DFT results

Compound & Symmetry & Case & Theory & Remark & Result \\
\hline
B1 InP & - & indium-site silver, 3.7% Ag doping & HSE03 & doubtful & density of states within about 0.4 eV of the Fermi level 0.353 states/eV per atom \\
SmTl & Pm-3m & - & PBEsol & - & density of states within about 0.4 eV of the Fermi level 4.207 states/eV per atom; spin polarisation near the Fermi level 85.92 %; largest spin moment on one atom 5.730 μB \\
MgPt$_{3}$ & Cmmm & neutral magnesium on the platinum site (next to 4 Mg and 8 Pt), periodic cell with 32 atoms & r2SCAN+D3(BJ)-ATM & - & density of states within about 0.4 eV of the Fermi level 0.550 states/eV per atom \\
Se$_{3}$TeTiZr & P3m1 & - & HSE06+D3(BJ) & doubtful & density of states within about 0.4 eV of the Fermi level 0.139 states/eV per atom \\
Nb3Te4 & P63/m & Se substituting for Te (6-fold site), 1 in 16 & r2SCAN+rVV10+SOC & - & density of states within about 0.4 eV of the Fermi level 0.397 states/eV per atom \\
TaIr2Cu & P4/mmm & neutral Cu vacancy, 32-atom cell & PBEsol & - & density of states within about 0.4 eV of the Fermi level 0.304 states/eV per atom \\
Au$_{6}$GaMg$_{5}$ & C2/m & - & LDA+SOC & doubtful & density of states within about 0.4 eV of the Fermi level 0.316 states/eV per atom \\
C$_{2}$Hf$_{3}$N$_{2}$Zr & C2/m & - & r2SCAN+D3(BJ) & - & density of states within about 0.4 eV of the Fermi level 0.218 states/eV per atom \\
As$_{2}$HgRa$_{2}$ & P4/mbm & arsenic-site selenium, substituted fraction x = 1/12 & r2SCAN & - & density of states within about 0.4 eV of the Fermi level 0.316 states/eV per atom \\
Fe$_{4}$InTa & F$\bar{4}$3m & neutral iron on the tantalum site, periodic cell with 24 atoms & rMS-RPBEl & - & density of states within about 0.4 eV of the Fermi level 0.653 states/eV per atom; spin polarisation near the Fermi level 1.06 %; net spin moment of the cell 32.31 μB; largest spin moment on one atom 2.968 μB \\
NiPd$_{7}$Pt$_{4}$ & P$\bar{3}$m1 & - & TM & - & density of states within about 0.4 eV of the Fermi level 1.506 states/eV per atom; spin polarisation near the Fermi level -5.38 %; largest spin moment on one atom 0.948 μB \\
Ag & Fm-3m & Pt substituting for Ag, 3.7% Pt & r2SCAN+rVV10 & doubtful & density of states within about 0.4 eV of the Fermi level 0.327 states/eV per atom \\